Calculated properties

| Crystal | Space group | Theory | Energy of formation [eV/atom] |
|---|---|---|---|
| Mn5Fe2 | C2/m | r2SCAN meta-GGA | 0.08 |